Task: estimate the DFT-r2SCAN result for La8Bi2Sb3AsTe2 (No. 2).
Answer: ΔE_f -1.63 eV/atom

Task: estimate the DFT-r2SCAN result for La2Al2Se(11-20) (No. 166) (8.7 Å thick film).
Answer: electronic DOS in a window of about ±0.2 eV centered on the Fermi energy 0.593 states/eV per atom

Task: estimate the DFT (LDA) result for a neutral oxygen interstitial defect in Ag2GaAl6 (No. 12) (pure-element reservoirs, 27-atom supercell) (remark: doubtful: it includes the strain energy of another functional's geometry).
Answer: E_f -4.01 eV

Q: What does DFT-r2SCAN give for a neutral vacancy on the magnesium sublattice (site 1 of 3) in Mg3CdZn3O7 (No. 8) (28-atom host supercell) (remark: doubtful: the run may have ended in a false, metastable or unconverged electronic or spin state)?
A: The net spin magnetisation per cell is 0.000 μB.